Calculated properties

- LaCoNS in P63mc, No. 186: r²SCAN+rVV10 density 5.61 g/cm^3, energy above the lowest-energy combination of other phases 138 meV atom⁻¹, cohesive energy 5.52 eV per atom
- intermetallic Ru2FeAl in Fm-3m, No. 225: r²SCAN+rVV10 density 9.11 g/cm^3, energy above the lowest-energy combination of other phases -8 meV atom⁻¹, cohesive energy 5.89 eV per atom, density of states at the Fermi level 0.56 per eV per atom
- MnC6S in Amm2, No. 38: r²SCAN+rVV10 density 2.46 g/cm^3, energy above the lowest-energy combination of other phases 126 meV atom⁻¹, cohesive energy 6.75 eV per atom
- iridium molybdenum oxide (IrMoO4) in P21, No. 4: r²SCAN density 8.92 g/cm^3, energy above the lowest-energy combination of other phases 123 meV atom⁻¹, cohesive energy 5.52 eV per atom
- MnFeO2(OH)2 in Cc, No. 9: r²SCAN+U density 4.37 g/cm^3, energy above the lowest-energy combination of other phases 20 meV atom⁻¹
- Ti3Cr3Si2B in P-62m, No. 189: r²SCAN density 5.25 g/cm^3, energy above the lowest-energy combination of other phases 33 meV atom⁻¹, cohesive energy 5.01 eV per atom, density of states at the Fermi level 0.24 per eV per atom
- LiSbF6 in R-3, No. 148: r²SCAN density 3.96 g/cm^3, energy above the lowest-energy combination of other phases -151 meV atom⁻¹, cohesive energy 3.92 eV per atom
- Li2MgSi in F-43m: GGA-PBE density 1.70 g/cm^3, energy above the lowest-energy combination of other phases 10 meV atom⁻¹, cohesive energy 2.56 eV per atom
- rubidium silver iron fluoride (Rb2AgFeF6) in Fm-3m, No. 225: r²SCAN density 4.59 g/cm^3, cohesive energy 4.00 eV per atom
- NaLiGeS3 in P21, No. 4: r²SCAN+rVV10 density 2.48 g/cm^3, cohesive energy 3.67 eV per atom
- intermetallic Mn2Au in I4/mmm, No. 139: GGA-PBE density 11.23 g/cm^3, energy above the lowest-energy combination of other phases 10 meV atom⁻¹, cohesive energy 3.66 eV per atom, density of states at the Fermi level 0.37 per eV per atom
- yttrium manganese iron oxide (Y2MnFeO6) in P21/c, No. 14: r²SCAN density 5.69 g/cm^3, energy above the lowest-energy combination of other phases 6 meV atom⁻¹, cohesive energy 6.23 eV per atom
- lead fluoride (PbF4) in R-3, No. 148: r²SCAN density 5.58 g/cm^3, energy above the lowest-energy combination of other phases 25 meV atom⁻¹, cohesive energy 3.28 eV per atom [observed: PbF4 (I4/mmm): density 6.7 g/cm³, cohesive energy 3.02 eV per atom (heats of formation)]
- Ca(O2)2 in P42/mnm, No. 136: r²SCAN density 2.30 g/cm^3, energy above the lowest-energy combination of other phases 143 meV atom⁻¹, cohesive energy 3.85 eV per atom
- WMoNi8 in P4/m: r²SCAN density 10.97 g/cm^3, energy above the lowest-energy combination of other phases 3 meV atom⁻¹, cohesive energy 5.13 eV per atom, density of states at the Fermi level 0.98 per eV per atom
- scandium tantalum nitride (ScTa4N5) in P63/mmc, No. 194: r²SCAN density 12.97 g/cm^3, energy above the lowest-energy combination of other phases 23 meV atom⁻¹, cohesive energy 7.52 eV per atom, density of states at the Fermi level 0.024 per eV per atom